First-principles data

crystal; system; theory; bond length F-Si (at the defect, 64-site cell) [Å]
c-silicon; substitutional arsenic dopant complexed with fluorine at an interstitial site, charge state 0, C_3v symmetry; HSE06 at r2SCAN's lattice; 1.764